compound & symmetry & method & net magnetization [μB per atom] \\
\hline
B₄CoFe₄Mn₃ & Amm2, #38 & DFT-r2SCAN & 1.6 \\